compound & symmetry & system & theory & calculated electronic band gap [eV] \\
\hline
Sr2CN2F2 & P-3m1 & uniaxially strained by +1% along [1-100] & GGA-PBEsol & 3.7 \\
Ga4Se3S & P63mc & +2.4% biaxial strain in the (0001) plane, other dimensions held & revTPSS & 0.9 \\
KIrS2 & P-3m1 & - & WC & 1.2 \\
ordered Sc0.25Ga0.5Al0.25N & P3m1 & - & DD-RSH-CAM & 4.1 \\